Computed values

low-density amorphous InGaZnO4 (5.53 g/cm³), Ga atom (bonded to 4 O at 1.83 to 1.87 Å), pristine, quenched model 8 | LAK on r2SCAN geometries (remark: such values missed their lab check; a learned potential made the glass) | C_Q(⁷¹Ga) -14.5 MHz